Computed values

## NbTi5C2N2 [C2, #5]
vdW-DF2 results
mean density of states in a window of roughly ±0.2 eV centred on E_F: 0.698 states/eV per atom

## Ta5HfN6 [P-62m, #189]
DFT-r2SCAN results
volume per atom: 11.5 Å³ per atom

## ZnGeNAs [P3m1, #156], under 7.5 GPa pressure
PBE+D3 results
volume per atom: 15.6 Å³ per atom

## W4S3Se5 [P3m1, #156], ordered, space group P3m1, 15% unlike pairs
DFT-r2SCAN results
remark: doubtful: it includes the strain energy of another functional's geometry
energy measured from that of the P3m1 ordering with an unlike-pair fraction of 30%: 1.399 meV/atom

## TiSn2S6, two-dimensional structure, ε_biax = -1.5% in plane
DFT-PBEsol results
E_strained − E_unstrained: 5.531 meV/atom
mean in-plane stress (σ_xx + σ_yy)/2 (negative in compression): -1.441 N/m

## SnGe4Si7 [Cm, #8]
GFN1-xTB (tight binding) results
remark: without LO-TO splitting
maximum zone-center phonon frequency (no LO-TO splitting): 449 cm-1

## Cd2HfZrO6 [Fm-3m, #225]
DFT-PBEsol results
formation energy: -2.18 eV/atom

## tin selenide, two-dimensional structure
PW91 results
IP: 4.43 eV

## HfZrNbN3 [P3m1, #156], under biaxial strain of +1.2% in the (10-10) plane
PET-MAD-S 1.6 (machine-learned potential) results
volume per atom: 11.7 Å³ per atom

## BaTaO3 [Pm-3m, #221]
DFT (LDA) results
formation energy: -3.29 eV/atom

## In3GaPAs3 [Pmm2, #25], -0.75% [100] uniaxial strain
DFT-PBEsol results
E_strained − E_unstrained: 0.357 meV/atom
uniaxial stress σ (positive in tension): -0.598 GPa

## Au5Cl4Br [I4/mmm]
PBE+D3(BJ) results
calculated bandgap: 0.00 eV

## Cd3HgS4 [P3m1]
DFT-PBEsol results
softest optical mode frequency at q = 0 (negative if unstable): 26.94 cm-1

## GaBP2 [P3m1, #156], +1% biaxial strain parallel to (0001), zero out-of-plane strain
GW (G0W0 from PBEsol) results
calculated minimum direct band gap: 1.641 eV

## TaSbO5 [P2/m, #10]
DFT (LDA) results
remark: doubtful: it includes the strain energy of another functional's geometry
formation energy: -2.32 eV/atom

## GaAlSb2 [Cm]
DFT-PBE results
m_e*: 0.03 m₀

## WNbC2 [Pmm2], on the lattice of WVC2
PW91 results
mean density of states in a window of roughly ±0.2 eV centred on E_F: 0.528 states/eV per atom
Fermi velocity averaged over the Fermi surface: 4.170 10⁵ m/s

## Mn2SeTe [R3m, #160], FM
LAK results
max. atomic spin moment m_s: 4.479 μB

## Hf2PtS5Se, two-dimensional structure
BLYP results
calculated bandgap: 1.14 eV

## Mg3Zr2O7 [I4/mmm]
DFT-PBEsol results
m_e*: 0.33 m₀

## Hf2Zr3O10 [R-3m, #166], under biaxial strain of +3% in the (0001) plane
TPSS results
hole effective mass (harmonic mean over directions): 0.711 m₀

## AlNO4 [P3121, #152], under +4.5% shear between [0001] and [1-100]
DFT-PBEsol results
calculated bandgap: 5.45 eV

## In5P2As3 [R3m, #160]
rev-vdW-DF2 results
volume per atom: 28.3 Å³ per atom

## MoSe2, sheet
DFT (LDA) results
remark: doubtful
m_e*: 0.55 m₀